trigonal Sn3PtTe8 in P-3m1, No. 164, (10-10) surface, 11.1 Å film by DFT (PBE) -> average DOS within approximately ±0.2 eV of the Fermi level 0.623 states/eV per atom